a (010)-oriented Au8Ag3Al2 surface (space group Cmmm) (7.5 Å thin film) was studied in r2SCAN+SOC, where its density of states within about 0.2 eV of the Fermi level equals 0.230 states/eV per atom.